Simulation summary

## amorphous indium zinc oxide with an atomic In:Zn ratio of 1:5, O atom (neighbours Zn at 1.94 Å (which has 4 O), Zn at 1.99 Å (4 O), In at 2.11 Å (5 O), In at 2.30 Å (5 O); 2.43 Å from the defect) at an O vacancy holding one H (charge +1; as H on metal; the missing O was bonded to 2 In and 2 Zn; nearest metals Zn at 2.0 Å, In at 2.2 Å, Zn at 2.3 Å, In at 2.4 Å and In at 2.8 Å)
r2SCAN results
remark: such values missed their lab check; a learned potential made the glass
quadrupole coupling C_Q of ¹⁷O: -1.49 MHz
field-gradient asymmetry η: 0.62

## amorphous HfO2 with 6.7 OH per nm², then modified (added HCl: 3.3 per nm²), recoil ejection of HfCl(OH2) from the surface, kick along the outward normal to the group fragment of 1 Hf, 1 Cl, 1 O and 2 H as a whole, which has 5 Hf-O bonds to the surface and whose Hf lies 2.37 Å below the highest atom, 1.19 nm² cell at 0 K
r2SCAN results
remark: a learned potential made the glass
mean length of its Hf-O bonds to the surface (before the kick): 2.15 Å
Hf-O bond length within the group (before the kick): 2.17 Å
Hf-Cl bond length within the group (before the kick): 2.51 Å
mean O-H bond length within the group (before the kick): 0.99 Å
total Bader charge of the group (before the kick): 1.93 e
Bader charge of the kicked Hf (before the kick): 2.64 e

## the reaction CuO(iPr-amd)* → CuO* + iPr-amd* on Cu(111), iPr-amd: N,N'-diisopropylacetamidinate
r2SCAN+rVV10//rev-vdW-DF2 results
remark: the same calculation in rev-vdW-DF2 missed its lab check; the saddle has no imaginary mode on a rigid slab
activation barrier from the adsorbed reactant: 0.87 eV

## the reaction SiH2I2* → SiH2I* + I* on Si-terminated C54-TiSi2(111) precovered with 5.9 I per nm², 1.36 nm² cell
optB88-vdW//rev-vdW-DF2 results
remark: the same calculation in rev-vdW-DF2 missed its lab check on clean surfaces' barriers; the layer has a lower arrangement that the search missed; the surface itself rearranges; the clean surface was searched harder than the layer; it binds differently on the clean surface
energy of the transition state less that on the clean surface, both relative to the gas: 1.00 eV

## CHCCHCHC* → CCHCHCC* + H* step on the (001) face of Al/Cu-terminated η2-CuAl, indexed with b < c < a
harmonic transition-state theory on rev-vdW-DF2 results
remark: this method missed its lab check on barriers
log10 of the forward rate constant in s⁻¹ (200 °C): 2.2
log10 of the forward rate constant in s⁻¹ (300 °C): 4.2
log10 of the forward rate constant in s⁻¹ (400 °C): 5.6
log10 of the backward rate constant in s⁻¹ (300 °C, per site at unit coverages): 6.0

## the reaction AlClF2* → AlClF* + F* on Al-terminated NiAl(100)
rev-vdW-DF2 results
Al-F distance in the transition state (breaking bond): 3.12 Å
magnitude of the transition state's imaginary frequency (rigid slab): 43 cm-1
net Bader charge on the adsorbate in the transition state: -1.66 e
zero-point correction to the forward barrier: -0.02 eV

## Ru(0001)-(2×2)-O (hcp hollow, 1/4 ML), gain peak (mostly the antisymmetric C-H stretch of CH3 bonded to N; the higher in wavenumber of 2 such) in the infrared difference spectrum (after less before, reacting groups only, field normal to the surface, 20 cm-1 line width) of the step Ti(NMe2)4 → Ti(NMe2)3* + NMe2*, 1.0 nm² surface cell
r2SCAN+rVV10 results
remark: not checked against measurements; the product may have lower forms
infrared intensity gained (per cell, as that of one line of the same height): 1.5 km/mol

## AlN in No. 186, cleavage on the (11-22) plane, wurtzite structure, corrugated cleavage surface, 0.31 Å interlock between the halves, Al and N terminations
r2SCAN results
remark: this cut was chosen for its relaxed work, and a flat one may break fewer bonds
traction (at a rigid opening of 0.15 Å): 28.8 GPa
traction (at a rigid opening of 0.3 Å): 46.7 GPa
traction (at a rigid opening of 0.45 Å): 56.4 GPa
traction (at a rigid opening of 0.6 Å): 60.0 GPa
traction (at a rigid opening of 0.64 Å): 60.2 GPa
traction (at a rigid opening of 0.8 Å): 58.4 GPa